Simulation summary

Compound, Case, Method, Remark, O 1s XPS binding energy shift vs. the mean over O atoms in the defect-free film [eV]
In-Ga-O in the amorphous phase (In:Ga at. ratio 1:2), "O atom (neighbours Ga at 1.83 Å (which has 4 O), Ga at 1.84 Å (4 O), In at 2.18 Å (2 O); 3.45 Å from the defect) at an O vacancy holding one H (charge -1; as H on metal; the missing O was bonded to 2 In and 1 Ga; nearest metals Ga at 1.6 Å, In at 2.4 Å, In at 2.5 Å, Ga at 3.2 Å and Ga at 3.4 Å)", r²SCAN ΔSCF, "not checked against measurements; a learned potential made the glass; metals trap two of the electrons, and in HSE06 such forms are almost never as stable as charge +1; includes a lasting rearrangement of the glass; without the cell's charged background, about 0.2 eV higher per unit of positive charge", 0.28